compound	space group	case	method	remark	largest spin moment on one atom [μB]
Ni2Mo3O8	P63mc	Nb_Mo, 1 in 6	PBE0-1/3	-	1.790
monoclinic BaIrO3	C2/m	-	HSE06	-	0.681
Rb2CaThSe4	P2/m	neutral Va_Th, 32-atom cell	r2SCAN	doubtful	0.712
Sm2CN2O2	-	(11-20) surface slab, about 10 Å thick, with Y for the outermost Sm	PBEsol	-	4.942
KSr2RuO5	Immm	-	r2SCAN	not the ground state	1.731
BaH2SiP4O14	P-1	N_O (site 5 of 7), 7.14% N	PBE0	doubtful: the result may have an error that comes from the set-up or the analysis	0.245
H6AsNO4	I-42d	W substituting for As, 1 in 4	AM05	doubtful: the cell's symmetry or starting geometry may have kept it from a lower structure	0.000
Mg2CoBr6	P-31m	freestanding sheet, 1 layer	HSE06	-	2.661
Hg6Zn11FeSe18	P31m	-	LDA	doubtful: the moment doesn't fit the electron count, so bands are partly filled on this k-mesh	3.497
Cr2HfZrN4	R3m	-	HSE06	-	2.522
Rb2NaMnH6	P-3m1	neutral Mn vacancy, 60-atom cell	PBEsol	doubtful: differences from other cells or methods may come from unequal k-meshes, smearings or other settings	2.358
TiZrSeO5	Pm	-	HSE06+D3(BJ)	-	0.001